[DFT-r2SCAN] amorphous In-Ga-Zn-O (In:Ga:Zn = 1:1:2), In atom (neighbours O at 2.06, 2.07, 2.08, 2.17 and 2.23 Å; nearest metal Ga at 3.05 Å; 2.83 Å from the defect) at an O vacancy holding two H (charge +1; as two H on metals; the missing O was bonded to 1 In and 3 Zn; nearest metals Zn at 1.8 Å, Zn at 2.1 Å, In at 2.1 Å, Zn at 2.6 Å and Zn at 3.5 Å) (remark: a learned potential made the glass; this form is never the stable one in HSE06): local s spin magnetization inside the PAW sphere = -0.001 electrons, p-orbital spin population in the atom's PAW sphere = -0.001 electrons, net spin of d character in the atom's projector augmented-wave sphere = 0.000 electrons